## gaseous Ta(SH)3, name: tris(sulfanyl)tantalum
ωB97M-V//ωB97X-D3(BJ) results
remark: not checked against measurements
vertical detachment energy of the isomerized anion: 2.21 eV

## amorphous InGaZnO4 of low density (5.53 g/cm³), O atom (bonded to 2 In, 1 Ga and 1 Zn at 1.98 to 2.29 Å), defect-free, quenched sample 1
HSE06 on r²SCAN geometries results
remark: such values missed their lab check; a learned potential made the glass
C_Q(¹⁷O): -2.60 MHz

## ZrCp(NMe2)3 adsorbed on α-cristobalite SiO2(101) with 4.9 single silanols per nm², intact molecule, surface coverage 0.61 nm^-2
RPBE-D3//r²SCAN+rVV10 results
remark: the same calculation in r2SCAN+rVV10 missed its lab check; at best metastable, as a reacted form is lower in r2SCAN+rVV10
energy of adsorption, negative when adsorption is favorable: -1.03 eV

## α-quartz GeO2 in P3121, vacancy of Ge, in its lowest form at each charge
DD-r²SCAN results
remark: depends on the cell's size; not checked against measurements
V_rel (q = 0): -5.3 Å^3
biaxial strain coefficient of the formation energy, (001) plane, tensile strain positive, charge state q = 0: -100 meV/%
lowest slope of formation energy vs. tensile strain among defect orientations, uniaxial stress along [100], charge 0: -79 meV/%
strain derivative of the defect formation energy for uniaxial stress along [100] (tensile strain positive), charge state 0, maximum over defect orientations: 18 meV/%

## In-Ga-Zn oxide (amorphous, 3:1:2 metal atomic ratio), O atom (bonded to 2 In and 1 Zn at 1.90 to 2.06 Å), quenched sample no. 3, free of defects
r²SCAN with semicore states results
remark: such values missed their lab check; a learned potential made the glass
C_Q(¹⁷O): 5.87 MHz

## C2H2N3⁻(aq), singlet; ligand, in any protonation state: 1,2,4-triazole
B3LYP-D4/C-PCM with no outer waters results
ZPE correction: 122.0 kJ/mol

## H/GaN(0001), with the reaction site excluded from the H coverage, reaction H2(g) + Cl* → H* + HCl(g) (exchange with a surface group; the molecule's H atom bonds to the surface group's Cl atom, and the rest of the molecule stays on the surface) at a surface Ga atom, H-covered to 0.75 monolayer, next to an H-covered Ga, 1.05 nm² periodic surface cell
rev-vdW-DF2//r²SCAN+rVV10 results
remark: not checked against measurements
precursor-state adsorption energy before reaction (negative = bound): -0.21 eV
E(separated products) − E(separated reactants): 1.09 eV

## 3C-SiC in F-43m, In on the C site (InC), net charge: +2, number of unpaired electrons: 3
r2SCAN results
distance between In and its 4 nearest Si neighbours: 2.35 Å
spring constant along the In–Si axis for each of the 4 nearest Si atoms: 12.3 eV/Å²

## the reaction Rh(acac)3* → Rh(acac)2* + acac* on Rh(111) precovered with 2.5 CH3 per nm², 1.57 nm² cell, acac: acetylacetonate
harmonic transition-state theory on RPBE//rev-vdW-DF2 results
remark: the layer rearranges into a higher form than its reference, and a lower one may exist; the search may have missed a lower arrangement of the layer; any barrier to entering the layer is left out; DFT didn't follow the whole path; the saddle is mainly another motion than the bond's breaking; may be too fast, as any rise to the separated fragments isn't counted
log10(s_r) at 300 °C, with s_r the reactive sticking coefficient without blocking by the layer: -33.1

## ethylenediamine-assisted hydrolysis of the Si–C bond in the low-k organosilicate cluster model Si(OH)3–CH3 in aqueous solution, 3 extra explicit H2O, [etchant] = 1 M, associative pathway
LC-ωPBE-D3(BJ)/SMD//B3LYP-D4 results
remark: this method missed its lab check
effective activation Gibbs energy at 25 °C (maximum rise above the lowest preceding minimum, reactants included): 165.8 kJ/mol
log10 of the pseudo-first-order Eyring rate constant per bond in s⁻¹ at 25 °C and 1 mol/L etchant: -16.3

## gas-phase dissociative electron attachment e⁻ + TeMe(SMe) → TeMe⁻ + SMe
CCSD(T)//ωB97X-D3(BJ) results
remark: not checked against measurements
thermodynamic threshold (T = 0 K): 0.45 eV

## SiBr3CH3 adsorbed on Mo(110)
rev-vdW-DF2 results
remark: this method missed its lab check on binding energies
adsorption free energy in the harmonic approximation at 200 °C and 10 Pa: 0.24 eV
adsorption free energy in the harmonic approximation at 300 °C and 10 Pa: 0.49 eV
adsorption free energy in the harmonic approximation at 400 °C and 10 Pa: 0.73 eV

## diamond cubic Si in Fd-3m, Sb-B pair (SbSi–BSi), charge 0, atom: Si with 3 Si at 2.34 to 2.35 Å and 1 Sb at 2.58 Å, 2.6 Å from the defect
r²SCAN ΔSCF results
remark: such values missed their lab check; one k-point can split like atoms by about 0.3 eV; the frozen core may make Si's shifts 10 to 20% too large
Si 2p core-level shift (CLS) referenced to the ideal bulk crystal: 0.25 eV
initial-state contribution to the Si 2p core-level shift relative to the perfect crystal: 0.31 eV
final-state contribution to the Si 2p core-level shift relative to the perfect crystal: -0.06 eV

## monoclinic ZrO2 in P21/c, interstitial O next to interstitial O, charge -2, atom: Zr with 9 O at 2.08 to 2.74 Å, 2.1 Å from the defect
r2SCAN results
QTAIM atomic charge of Zr in the ground state: 2.64 e
Zr Bader charge variation ΔQ with respect to the perfect lattice: -0.02 e

## gaseous SnMe3(OSiMe3)⁻, doublet, anion of: trimethyl(trimethylsiloxo)tin
ωB97X-D3(BJ) results
remark: the ion is at best metastable
∠(C–Sn–O)_max: 167 deg

## InAs in F-43m, Cd_In at the (111) intrinsic stacking fault, q = -1
r²SCAN (VASP) results
remark: not checked against measurements; uncertain by about 0.005 eV from the potential step across the fault
dopant segregation energy at the site closest to the fault plane, taken from the side of the polar fault with the lower dopant energy, negative values meaning segregation is favored: 0.022 eV
minimum segregation energy over sites near the planar fault, for the side of the polar fault on which the defect has the lower energy, negative if bound to the fault: 0.003 eV

## bare Cu(111) surface, reaction PhPO3H2 → C6H6O3P* + H* (by C-H scission; PhPO3H2 = phenylphosphonic acid), A = 0.88 nm² per cell
r²SCAN+rVV10 results
Bader charge on the reacting Cu atom in the transition state: 0.13 e
Bader charge on the reacting C atom in the transition state: -0.23 e
Bader charge on the reacting H atom in the transition state: -0.06 e

## interstitially incorporated Ru in amorphous Zr2Al2O7, q = +2 e, Fermi level in mid-gap, arithmetic mean over the global-minimum sites of the cells
PBEsol on r²SCAN geometries results
remark: not checked against measurements; a learned potential made the glass; the glass settled further in some cells
solution energy referenced to bulk Ru: 2.75 eV
E_sol vs. isolated Ru atom: -5.01 eV

## monoclinic HfO2, Au on the Hf site (AuHf), charge +2, spin 1/2, about C1 symmetry, nucleus: O with 1 Au at 2.07 Å and 3 Hf at 2.23 to 2.54 Å, 2.55 Å from the atom with the most spin
PBEsol on HSE06 geometries results
isotropic part of the ¹⁷O hyperfine tensor: -7.78 MHz
electron–nuclear dipolar coupling constant T for ¹⁷O (A∥ = A_iso + 2T): -10.1 MHz
¹⁷O NQCC: -7.57 MHz
N↑ − N↓ in the atom's Voronoi cell: 0.065 electrons

## amorphous In-Ga-Zn oxide (In:Ga:Zn = 2:1:1), Ga atom (bonded to 5 O at 1.85 to 1.97 Å), defect-free, quenched sample 1
LAK on r²SCAN geometries results
remark: such values missed their lab check; a learned potential made the glass
C_Q(⁷¹Ga): 7.2 MHz

## formation of cyclo[CCCH2CHCHCHCHCH]* and H* from cyclo[CCCH2CHCHCHCHCH2]* on the IrAl(110) facet with Al/Ir termination
RPBE//rev-vdW-DF2 results
remark: not checked against measurements
ΔE_r (each adsorbed species calculated separately): 0.20 eV

## acid hydrolysis of the Si–N bond in the silicon nitride cluster model Si(NH2)2F-NHSiH3 by H3O⁺ in aqueous solution, 3 extra explicit H2O, [etchant] = 1 M, associative pathway
ωB97M-V/SMD//B3LYP-D4 results
remark: this method missed its lab check; probably overstates the barrier, as another protonated group would leave first; ωB97M-V's Si-N barriers are far below those from measured etch rates
effective activation Gibbs energy at 25 °C (maximum rise above the lowest preceding minimum, reactants included): 34.2 kJ/mol
log10 of the pseudo-first-order Eyring rate constant per bond in s⁻¹ at 25 °C and 1 mol/L etchant: 6.8

## freestanding corundum-type Al2O3 (α phase, R-3c) nanosheet with (0001) faces and a thickness of 8 cation layers, reference cell for hkl: 4.8 × 4.8 × 13.0 Å, adsorbate loading per face: 2 H2O per 20 Å²
PBEsol on r²SCAN+rVV10 geometries results
remark: not checked against measurements; some molecules are loosely bound and turn easily; sensitive to the arrangement of H
vacuum-level difference ΔE_vac between the two sides (absolute value): 0.00 eV

## Sb_Ni in NiAl(110) (Al/Ni-terminated, site depth 0.2 Å), Sb displaced from the lattice site after relaxation
rev-vdW-DF2 results
remark: this method missed its lab check on pure metals
ΔE for host + SbH3(g) → host with Sb replacing one Ni + 3/2 H2(g) + Ni(s, ferromagnetic): -1.38 eV
ΔE_seg (this site minus the equivalent site at 4.2 Å depth): -4.05 eV

## NiSi2 in Fm-3m, nitrogen displaced off-center from the nickel lattice site
PBEsol + defect scattering theory results
remark: not checked against measurements; the real crystal may never be dilute in its defects
dρ_0/dc (c → 0): 32.6 μΩ cm per at.%

## In-Ga-Zn oxide (amorphous, 1:2:1 metal atomic ratio), O atom (of a hydroxyl; neighbours In at 2.12 Å (which has 6 O), In at 2.31 Å (6 O); H at 0.967 Å; 0.97 Å from the defect) at interstitial H (charge +1; as a hydroxyl; nearest metals In at 2.7 Å, Ga at 2.9 Å, In at 2.9 Å, Ga at 3.2 Å and Ga at 3.3 Å)
HSE06 ΔSCF on r²SCAN geometries results
remark: a learned potential made the glass; includes a lasting rearrangement of the glass; without the cell's charged background, about 0.2 eV higher per unit of positive charge
O 1s XPS binding energy shift vs. the mean over O atoms in the defect-free film: 0.89 eV

## AlN(10-10) surface with each top-layer Al capped by one NH2 and each top-layer N by one H, band of the bend of NH bonded to Al and Hf (mixed with the symmetric N-C stretch of CH3 bonded to N; the higher in wavenumber of 2 such; one mode per cell) at the reacting site after the step N-H* + Hf(NMe2)4 → N-Hf(NMe2)3* + HNMe2, in-plane cell area of 0.9 nm²
rev-vdW-DF2 results
remark: the product may have lower forms
band position (harmonic approximation): 929 1/cm

## gaseous SnCl(OH)2, name: chlorodihydroxotin
ωB97M-V//ωB97X-D3(BJ) results
Sn 5s contribution to the hole orbital after ionisation without geometry relaxation: 31 %
O 2p contribution to the hole orbital after ionisation without geometry relaxation: 26 %
Sn 5p contribution to the hole orbital after ionisation without geometry relaxation: 22 %
Cl 3p contribution to the hole orbital after ionisation without geometry relaxation: 15 %
contribution from outside the free atoms' occupied shells to the orbital emptied by vertical ionisation: 4 %
rms radius of the orbital vacated by ionization without geometry relaxation: 1.9 Å

## clean Pt(111) vs. amorphous SiO2 with 4.1 OH/nm², initial uptake of HfCl4 with no inhibitor, precursor pressure at the surface 10 Pa
transition-state theory on rev-vdW-DF2//r²SCAN+rVV10 (no better than guessing on published processes) results
remark: this method missed its lab check on sticking probabilities; first steps on ideal surfaces, not a film's selectivity; one patch of a glass that a learned potential made; the limits are for a further step that takes 1 s or no time; the slab has a lower form; this approach missed its lab check on selectivity; uptake on Pt(111) may be too high
lower limit of log10 of the uptake-rate ratio Pt(111)/SiO2 at 250 °C: -2.8
lower limit of log10 of the uptake-rate ratio Pt(111)/SiO2 at 350 °C: -4.3
upper bound on log10 of the uptake-rate ratio, Pt(111) to SiO2, at 250 °C: 0.4
upper bound on log10 of the uptake-rate ratio, Pt(111) to SiO2, at 350 °C: 1.0

## H⁻ + SiH(CF3) dissociation channel of isolated SiH2(CF3)⁻
ωB97M-V//ωB97X-D3(BJ) results
remark: not checked against measurements
ΔE of dissociation at 0 K: 4.24 eV

## an adlayer of CO on Ru/Si-terminated CsCl-type RuSi(110), 0.97 nm² cell
optB88-vdW//rev-vdW-DF2 results
remark: not checked against measurements
coverage-averaged adsorption energy at 12.3/nm², per adsorbate, negative when stable: -1.01 eV

## Al(N(CH3)2)Cl adsorbate on the Al3Ti(110) slab with a terminating Al layer
optB88-vdW//rev-vdW-DF2 results
remark: the same calculation in rev-vdW-DF2 missed its lab check
formation energy E_f with respect to solid aluminum and gaseous CH4, NH3, HCl and H2: -1.58 eV